First-principles data

A neutral Hf-on-Ga antisite in Hf3GaC in Cmcm (30-atom cell, from the pure elements) was studied in PBEsol, where its E_form equals 2.55 eV.
Within SevenNet-0 (machine-learned potential), V_F^{0} in Ba2CuO2F2 in I4/mmm, tetragonal (35-atom host supercell, chemical potentials taken from the elemental phases) is found to have an E_form of 4.36 eV.
Within r2SCAN-L, a neutral Ir vacancy in Y2Ir3Zn in R-3m (24-atom cell, from the pure elements) (remark: doubtful: it includes the strain energy of another functional's geometry) is found to have an E_form of 2.11 eV.
Within vdW-DF2, Sb_Te^{0} in Sb4Te2S in R-3m, rhombohedral (28-atom host supercell, chemical potentials taken from the elemental phases) (remark: doubtful: it includes the strain energy of another functional's geometry) is found to have an E_form of 0.19 eV.
Within HSE06, Fe_Nb^{0} in niobium iron boride Nb2FeB2 in P4/mbm, tetragonal (30-atom host supercell, chemical potentials taken from the elemental phases) (remark: doubtful: it includes the strain energy of another functional's geometry) is found to have an E_form of 2.20 eV.
H_i^{0} in ordered Cd0.8Zn0.2S0.6Se0.4 in Cm, monoclinic (30-atom host supercell, chemical potentials taken from the elemental phases) was studied in PBEsol, where its E_form equals 1.77 eV.
V_Bi^{0} in barium bismuth arsenide Ba5BiAs2 in I4/mcm, tetragonal (32-atom host supercell, chemical potentials taken from the elemental phases) was studied in SCAN+rVV10 (remark: doubtful: it includes the strain energy of another functional's geometry), where its E_form equals 3.54 eV.
Within r2SCAN, Ga_In^{0} (site 1 of 3) in scandium indium gallium nitride Sc2In3GaN6 in P3m1, trigonal (36-atom host supercell, chemical potentials taken from the elemental phases) is found to have an E_form of -0.18 eV.
Within PBEsol+D3(BJ), V_O^{0} (next to 2 Mg and 4 Zn) in ordered Mg0.375Cd0.375Zn0.25O in Amm2, orthorhombic (32-atom host supercell, chemical potentials taken from the elemental phases) (remark: doubtful: it includes the strain energy of another functional's geometry) is found to have an E_form of 5.41 eV.
V_Se^{0} (next to 2 Cd and 2 Zn) in cadmium zinc selenide CdZn2Se3 in I-4m2, tetragonal (30-atom host supercell, chemical potentials taken from the elemental phases) was studied in PBEsol, where its E_form equals 2.61 eV.
Within r2SCAN, a neutral Mg vacancy in MgScHfFe in P4mm (32-atom cell, from the pure elements) is found to have an E_form of 0.82 eV.
A neutral Ta-on-V antisite in TaVAl in Imma (36-atom cell, from the pure elements) was studied in r2SCAN+SOC (remark: doubtful: it includes the strain energy of another functional's geometry), where its E_form equals 0.47 eV.
Within HSE06, Pt_Co^{0} in intermetallic Co2Pt in I4/mmm, tetragonal (27-atom cell, Pt-rich growth conditions) (remark: doubtful: it includes the strain energy of another functional's geometry) is found to have an E_form of -0.73 eV.
A neutral Si vacancy in CaSiF6 in Fm-3m (32-atom cell, from the pure elements) was studied in r2SCAN, where its E_form equals 22.73 eV.
Ag_Ga^{0} in silver copper gallium sulfide AgCu2GaS4 in Pmn2_1, orthorhombic (32-atom host supercell, chemical potentials taken from the elemental phases) was studied in r2SCAN, where its E_form equals 2.70 eV.
Within PET-OMat-S (machine-learned potential), V_Ni^{0} (next to 5 Cu and 3 Ni) in intermetallic Sc2Ni5Cu5 in Pmmm, orthorhombic (24-atom host supercell, chemical potentials taken from the elemental phases) is found to have an E_form of 1.29 eV.